S11Sb8Se [#6]
functional: MACE-MPA-0+D3(BJ) (machine-learned potential)
ΔHf: -0.4 eV atom⁻¹

Tl3TaSe4 [I-43m]
functional: GGA-PBEsol
atomic volume: 30 Å3/atom